Simulation summary

According to r2SCAN, WMn<sub>2</sub>Ni<sub>9</sub> (space group P4/mmm, no. 123) has a ΔH<sub>f</sub> of -0.13 eV/atom.
At the r2SCAN level, CsBaFe<sub>4</sub>As<sub>4</sub> (space group Cmmm, no. 65) shows a ΔH<sub>f</sub> of -0.51 eV/atom.